Calculated properties

As dangling bond (backed by two Ga and one As) with Se in place of the As near the interface of Al2O3 on As-terminated GaAs(001), interface 2: GaAs(001)/Al₂O₃, lower GaAs face, As termination, 1.2 Å into GaAs by HISS (remark: one site in one model; not checked against measurements) -> passivation reaction energy (negative if exothermic) exchanging atoms with trigonal Se and grey As (Fermi level at mid-gap of GaAs) -0.31 eV